Calculated properties

gallium(III) nitride, fluorine-beryllium pair (Fᵢ–Be(Ga)), defect charge of 0 | r²SCAN (remark: such values missed their lab check, which had only other elements) | initial-state Ga 2p binding-energy shift from the perfect crystal (one atom 2.9 Å from the defect's centre): -0.04 eV | initial-state Ga 2p binding-energy shift from the perfect crystal (mean over 2 atoms 3.1 Å from the defect's centre): 0.26 eV | initial-state Ga 2p binding-energy shift from the perfect crystal (one atom 3.2 Å from the defect's centre): 0.24 eV | initial-state Ga 2p binding-energy shift from the perfect crystal (one atom 3.3 Å from the defect's centre): -0.12 eV | initial-state Ga 2p binding-energy shift from the perfect crystal (one atom 3.4 Å from the defect's centre): -0.23 eV | initial-state Ga 2p binding-energy shift from the perfect crystal (mean over 2 atoms 3.5 Å from the defect's centre): -0.12 eV